{"compound": "Fe1 In2 La1", "space_group": "Cmmm", "method": "DFT-PBEsol", "formation energy per atom [eV/atom]": -0.2}
{"compound": "Ba1 O6 Pb2 Sr1", "space_group": "Imm2", "system": "[100]–[010] shear strain: +4.5%", "method": "PET-MAD-S 1.6 (machine-learned potential)", "strain-induced change in total energy [meV per atom]": 3.954, "shear stress τ [GPa]": 1.884}
{"compound": "Ni4 Zn1", "space_group": "R3̄m", "system": "uniaxially strained by -2.4% along [0001]", "method": "DFT-PBEsol", "computed bandgap [eV]": 0.0}
{"compound": "Hf1 O6 Ru1 Sr2", "space_group": "I4/m", "system": "(100) in-plane biaxial strain of -1%", "method": "SevenNet-0 (machine-learned potential)", "strain-induced change in total energy [meV per atom]": 2.193, "mean in-plane normal stress in the tension-positive convention [GPa]": -2.681}
{"compound": "Cu1 Na3 O3", "space_group": "P4₂/mnm", "system": "(110) in-plane biaxial strain of +0.75%", "method": "DFT-PBEsol", "remark": "doubtful", "hole eff. mass (directional harmonic avg.) [m0]": 8.359}
{"compound": "ScInN2", "space_group": "R3m", "method": "DFT-PBE", "single-crystal elastic constant C13 [GPa]": 80.08, "single-crystal elastic constant C33 [GPa]": 218.8, "single-crystal elastic constant C44 [GPa]": 36.01, "Poisson's ratio from the Hill-averaged bulk and shear moduli": 0.341, "longitudinal acoustic velocity (polycrystalline average) [km s⁻¹]": 6.154, "transverse sound velocity vt of the polycrystalline aggregate [km s⁻¹]": 3.023}
{"compound": "Al2 Ga1 O6 Sc1", "space_group": "R3", "system": "(0001) in-plane biaxial strain of -1%", "method": "DFT-PBEsol", "out-of-plane strain ε⊥ for the (0001) orientation [%]": 0.722}
{"compound": "Mg1 S3 Sn2", "space_group": "P4/nmm", "method": "HSE06@PBE", "computed bandgap [eV]": 0.9}
{"compound": "As1 O6 Pb2 Sc1", "space_group": "Fm3̄m", "method": "DFT (LDA)", "electron effective mass [m0]": 0.53}
{"compound": "MgZn5S6", "space_group": "Cm", "method": "DFT-PBE", "lattice constant a [Å]": 14.36, "cell length b [Å]": 3.877, "unit cell dimension c [Å]": 9.243, "density ρ [g/cm^3]": 3.640, "mean distance to the closest neighbouring atom [Å]": 2.363, "β (conventional cell) [degrees]": 105.5}
{"compound": "B2 O7 Pb1 Sc2", "space_group": "R32", "method": "DFT (LDA)", "computed bandgap [eV]": 4.1}
{"compound": "delafossite CuInO₂", "method": "SCAN", "computed Eg^dir [eV]": 1.197}
{"compound": "GaB3N3As", "space_group": "Pmm2", "method": "MACE-MPA-0+D3(BJ) (machine-learned potential)", "remark": "without LO-TO splitting", "highest optical phonon frequency at Γ [cm⁻¹]": 1192}
{"compound": "InSbSe2Te", "space_group": "R3m", "system": "on the lattice of BiSbSe2Te", "method": "GW (G0W0 from PBE)", "computed bandgap [eV]": 0.7}
{"compound": "Ti3C2F", "space_group": "P-4m2", "method": "DFT-PBEsol", "lattice constant a [Å]": 2.902, "unit cell dimension c [Å]": 8.015, "density ρ [g/cm^3]": 4.591, "mean distance to the closest neighbouring atom [Å]": 2.167, "shortest C–neighbor distance in the first coordination shell [Å]": 2.135, "longest C–neighbour distance in the first coordination sphere [Å]": 2.194}
{"compound": "Hg1 Pb1 Te2", "space_group": "P4̄m2", "method": "DFT (r2SCAN)", "remark": "doubtful: the gap is so narrow that the bands may be crossed or inverted", "computed Eg^dir [eV]": 1.113}